Calculated properties

We ran PET-OMat-S (machine-learned potential) on orthorhombic IrTaGe (Pnma, orthorhombic) and found that its formation energy per atom is -0.44 eV/atom.